First-principles data

rev-vdW-DF2 predicts that RhCp(CO)2 adsorbed on Rh(211) precovered with 7.9 NH per nm² (1.78 nm² cell) (remark: this method missed its lab check on clean surfaces; an adsorbate's ring lies on the surface, and has nearly left its metal) has an adsorption energy (negative if bound) of -2.98 eV.
RPBE-D3//r²SCAN+rVV10 gives Ta(NtBu)(NEt2)3 adsorbed on bare rutile SnO2(110) (undissociated, 0.58 molecules/nm²) (remark: not checked against measurements; the gap nearly closes, so it's sensitive to the cell and method; depends on the slab's thickness) an adsorption energy (negative if bound) of -2.49 eV.
r²SCAN+rVV10//rev-vdW-DF2 predicts that CH3 adsorbed on Ru(0001) precovered with 5.9 O per nm² (1.02 nm² cell) (remark: the same calculation in rev-vdW-DF2 missed its lab check on clean surfaces) has an adsorption energy (negative if bound) of -2.06 eV and a change in adsorption energy from the clean surface (positive if weaker) of 0.41 eV.
ωB97M-V//r²SCAN+rVV10 predicts that acetic acid adsorbed on GaN(10-10), with one NH2 on each top Ga and one H on each top N (coverage 1.01 per nm², intact) (remark: not checked against measurements; at best metastable, as a reacted form is lower in r2SCAN+rVV10) has an adsorption energy (negative if bound) of -0.71 eV.
r²SCAN+rVV10 gives ZnEt2 adsorbed on chlorinated α-Al2O3(0001), with 5.1 terminal Cl and 5.1 bridging OH per nm² (undissociated, 0.73 molecules/nm²) (remark: not checked against measurements) an adsorption energy (negative if bound) of -0.34 eV.
r²SCAN+rVV10//rev-vdW-DF2 gives SiH2I2 adsorbed on Si-terminated tetragonal MoSi2(112) precovered with 6.5 Br per nm² (1.24 nm² cell) (remark: the same calculation in rev-vdW-DF2 missed its lab check on clean surfaces; the surface itself rearranges; the layer has a lower arrangement that the search missed) an adsorption energy (negative if bound) of -0.50 eV and a change in adsorption energy from the clean surface (positive if weaker) of 0.14 eV.
rev-vdW-DF2//r²SCAN+rVV10 predicts that SiF4 adsorbed on an α-cristobalite SiO2(101) slab carrying 4.9 F per nm² (undissociated, 0.61 molecules/nm²) (remark: not checked against measurements) has an adsorption energy (negative if bound) of -0.21 eV.
r²SCAN+rVV10//rev-vdW-DF2 gives atomic I adsorbed on Ni/Si-terminated NiSi(111) precovered with 1.9 acac per nm² (1.54 nm² cell, acac: acetylacetonate) (remark: the same calculation in rev-vdW-DF2 missed its lab check on clean surfaces) an adsorption energy (negative if bound) of -2.92 eV.